formula	symmetry	system	observed	theory	remark	result
Pt8In	I4/mmm	(001) surface, 3.9 Å film	-	HSE06	-	computed band gap 0.0 eV
CuGeO3	P21/c	(010) surface, 13.5 Å film	-	GGA-PBEsol	-	work function 6.4 eV
MgZnBi	-	V<sub>Zn</sub><sup>0</sup> defect in a sheet, 24-atom cell	-	r²SCAN	doubtful	work function 4.2 eV
rhombohedral LiFePb<sub>2</sub>O<sub>6</sub>	R3, no. 146	-	-	GGA-PBEsol	-	net magnetic moment 0.1 μB/atom
stannite copper cadmium tin sulfide	-	-	band gap 1.4 eV (tetragonal)	HLE17	-	computed widest gap near the Fermi level 1.173 eV; computed gap between filled and empty levels 0.713 eV
rhombohedral SbP<sub>3</sub>	R3, no. 146	-	-	HSE06	-	bulk modulus 36 GPa
tetragonal Mg<sub>2</sub>Cd<sub>2</sub>Hg<sub>4</sub>TeSe<sub>7</sub>	I4mm, no. 107	-	-	PET-OMat-S (machine-learned potential)	doubtful: the cell and its end members may not have kept one structure	energy of mixing from MgCdHg2Te4 and MgCdHg2Se4 in the P4mm structure 24.13 meV/atom
tetragonal CaHfIr(100) surface	P4/nmm, no. 129	9.0 Å film	-	r2SCAN+SOC	-	work function 3.3 eV
Pd3Ag5	Cmmm	In substituting for Ag (site 2 of 3), 1 in 20	-	r2SCAN+SOC	-	density of states within about 0.4 eV of the Fermi level 0.319 states/eV per atom
trigonal WCuAl(0001) surface	P3<sub>1</sub>12, no. 151	10.6 Å film	-	r²SCAN	-	density of states within about 0.2 eV of the Fermi level 0.641 states/eV per atom
cubic ZrBi	P2<sub>1</sub>3, no. 198	Bi<sub>Zr</sub><sup>0</sup> defect, 32-atom cell	-	r2SCAN+D3(BJ)-ATM+SOC	-	density of states within about 0.4 eV of the Fermi level 0.491 states/eV per atom
Cs2KIrH6	Fm-3m	-	-	GGA-PBEsol	-	lowest optical phonon at the zone centre (negative if imaginary) 69.49 cm⁻¹; mean electronic relative permittivity 3.690; long-wavelength refractive index (mean over directions) 1.921; birefringence (extraordinary less ordinary index) 0.000